First-principles data

| Compound | Space group | Case | Method | Remark | Result |
|---|---|---|---|---|---|
| gas-phase ligand-exchange reaction NiCl2 + Zn(C2H5)2 → Ni(C2H5)Cl + Zn(C2H5)Cl | - | - | PW6B95-D3(BJ)//ωB97X-D3(BJ) | not checked against measurements | reaction enthalpy at 298 K -20.9 kJ/mol |
| β-Si3N4(0001) surface with 6.0 NH2/nm² and 6.0 NH/nm² | - | reaction N-H* + HfCl4 → N-HfCl3* + HCl (first ligand exchange), lateral cell area of 1.50 nm² | transition-state theory on rev-vdW-DF2//r²SCAN+rVV10 | r2SCAN+rVV10 missed its lab check on barriers; a higher saddle may lie on the way; a lower path may exist; the products lie above the transition state | log10 of the rate constant of crossing the barrier in s⁻¹ (from the adsorbed state, 400 °C) 6.9 |
| indium zinc oxide (amorphous, 1 In per 1 Zn) | - | O atom (bonded to 3 In and 1 Zn; 2.97 Å from the defect) at interstitial H (charge +1; as a hydroxyl; nearest metals In at 2.6 Å, In at 2.7 Å, In at 2.7 Å, In at 2.8 Å and In at 2.9 Å) | r2SCAN | such values missed their lab check; a learned potential made the glass | quadrupole coupling C_Q of ¹⁷O 1.89 MHz; field-gradient asymmetry η 0.64 |
| clean (100) surface of TiN | - | surface Ti atom (bonded to 5 N, and to C of the adsorbate; 0.1 Å above the adsorbate-free surface's top heavy atom; one of 2 alike) beside the adsorbed product of the step InMe2* → InMe* + Me* (earlier: InMe3 dissociates at its bond to Me), at a coverage of 0.86/nm² | PBEsol ΔSCF on r²SCAN+rVV10 geometries | its lab check passed, but had no case like this; the program warned about the relaxation's electronic state; its calibration, in a metal, may not carry over; the product may have lower forms | core-level Ti 2p3/2 binding energy (from the Fermi level, calibrated to one measured line) 455.05 eV |
| amorphous-phase Ta60Al15N25 | - | melt-quench model, fixed atomic positions | LDA + Kubo-Greenwood on PBEsol geometries | the same calculation in r2SCAN missed its lab check on glasses; a learned potential made the glass | residual resistivity 198 μΩ cm |
| Ge diffusion along the coincidence interface of Rh(111) with Ti-terminated TiN(111) | - | matched at 16:13 surface cells, rotated by 13.9°, TiN strained by -0.4% and -0.4% | r2SCAN | this method missed its lab check; an idealized interface; metastable, as the host can rebuild around the defect | activation energy including any defect formation (along [-101]) 2.80 eV; activation energy including any defect formation (along [1-21]) 2.80 eV; activation energy in the easiest direction minus the bulk's -0.28 eV; activation energy in the easiest direction minus the bulk's, plus the segregation energy -0.36 eV |
| a-In–Ga–Zn–O with cation ratio In:Ga:Zn = 1:1:2 | - | Zn atom (bonded to 4 O; 3.07 Å from the defect) at interstitial H (charge +1; as a hydroxyl; nearest metals Zn at 2.3 Å, Zn at 2.4 Å, Ga at 2.8 Å, Zn at 3.1 Å and Ga at 3.2 Å) | r2SCAN | such values missed their lab check; a learned potential made the glass | quadrupole coupling C_Q of ⁶⁷Zn 50.5 MHz; field-gradient asymmetry η 0.43 |
| initially clean Al(111) with 4.8 O atoms added per nm² | - | recoil ejection of Al from the surface, 0 K, 0.83 nm² cell, one trajectory: Al kicked outward along the normal with 6.754 eV, 8 Al-Al and 2 Al-O bonds to the surface, 0.70 Å below the topmost atom | r²SCAN molecular dynamics | - | rise of the Al (at 7.85 fs) 0.54 Å; rise of the Al (at 15.95 fs) 1.07 Å; rise of the Al (at 22.92 fs) 1.52 Å; rise of the Al (at 31.96 fs) 2.05 Å; rise of the Al (at 42.26 fs) 2.59 Å; rise of the Al (at 52.21 fs) 3.03 Å |
| Ta | Im-3m | S on Ta's site at the 1/2⟨111⟩ screw dislocation, Burgers vector 1/2⟨111⟩, line along ⟨111⟩, one defect per 8.5 Å of line | PBEsol | - | distance from S to its nearest atom (at the core) 2.52 Å; Löwdin charge of S (at the core) 0.03 e; distance of its best site from the core's centre 2.1 Å; excess Voronoi volume of its best site in the clean core 2.5 % |
| Ta_6 cluster on the clean GaN(10-10) surface | - | most stable configuration found, no reaction with the surface | r²SCAN+rVV10 | this method missed its lab check; the intact adatom is only metastable; a larger cell may hold a lower, longer shape; rests on an intact structure that is metastable against reacting with the surface; the flat form isn't level | binding energy per atom against isolated adatoms (positive if bound) 0.41 eV; energy to detach one atom as an isolated adatom 0.53 eV |
| amorphous HfO2 slab bearing 6.7 OH per square nanometer of surface | - | band of the bend of OH bonded to two Hf (the 5th highest in wavenumber of 7 such; 2 modes per cell) at the reacting site after the step O-HfCl3* + H2O → O-HfCl2(OH)* + HCl (earlier: HfCl4 binds at O-H and loses Cl as HCl), A_cell = 1.2 nm² | PBEsol | not checked against measurements; one small patch, and a learned potential made the glass; the product may have lower forms; rough, from few k-points | infrared intensity (per cell, summed over both in-plane directions) 290 km/mol |
| hafnon (HfSiO4) | - | lanthanum on the hafnium site complexed with yttrium on the hafnium site, charge-state-specific ground-state geometry | DD-r²SCAN | the supercell may bias an open shell's anisotropy; not checked against measurements | lowest principal value of the elastic dipole (positive if it expands the crystal) (charge -1, Fermi level at the valence band top) 37.8 eV; middle principal value of the elastic dipole (positive if it expands the crystal) (charge -1, Fermi level at the valence band top) 40.9 eV; highest principal value of the elastic dipole (positive if it expands the crystal) (charge -1, Fermi level at the valence band top) 46.8 eV |
| gas-phase ligand-exchange reaction RhCl3 + SiH(CH3)3 → RhHCl2 + SiCl(CH3)3 | - | - | ωB97X-D3(BJ) | a ground state's spin is unsure | activation entropy at 298 K and 1 bar (from separated reactants, triplet path) -160.3 J/(mol K); zero-point contribution to the activation enthalpy (from separated reactants, triplet path) 2.6 kJ/mol |
| (La, Sc) co-substituted perovskite BaTiO3 (2 La on Ba sites and 2 Sc on Ti sites per 8 formula units) | - | single special quasi-random structure, zero-stress relaxed, space group Cm (No. 8), pseudocubic axes with a ≤ b ≤ c, monodomain, 0 K, constant-strain conditions | r²SCAN+rVV10 with PBEsol's Born charges and ε∞ | this method missed its lab check; the cell is polar, so this may be a frozen ferroelectric's response | mean static permittivity 54.3; static permittivity along a 49.9; static permittivity along b 49.9; static permittivity along c 63.1 |
| one Co atom adsorbed on the Cu(110) slab with an applied equibiaxial tensile strain of 3% | - | - | transition-state theory on PBEsol with r²SCAN+rVV10's prefactor | not checked against measurements; the adatom is metastable, as it's lower once it enters or rearranges the surface; the prefactor is assumed, and may be tenfold off | rate per path of exchange with a surface atom (25 °C) 1.1e+06 s⁻¹; rate per path of exchange with a surface atom (100 °C) 2.1e+07 s⁻¹; rate per path of exchange with a surface atom (250 °C) 5.8e+08 s⁻¹; rate per path of exchange with a surface atom (400 °C) 3.7e+09 s⁻¹ |
| monoclinic ZrO2 | No. 14 | carbon on the oxygen site complexed with silicon on the zirconium site, charge -1, spin 1/2, on the O site with 4 Zr at a mean 2.21 Å, about C1 symmetry, nucleus: Si with 3 O at 1.66 to 1.73 Å and 1 C at 1.86 Å, part of the defect, 1.86 Å from the atom with the most spin | HSE06 | this charge is never the stable one | net spin on the atom (in its Voronoi cell) 0.004 electrons; net s spin on the atom (in its PAW sphere) -0.005 electrons; net p spin on the atom (in its PAW sphere) -0.004 electrons; net d spin on the atom (in its PAW sphere) 0.005 electrons |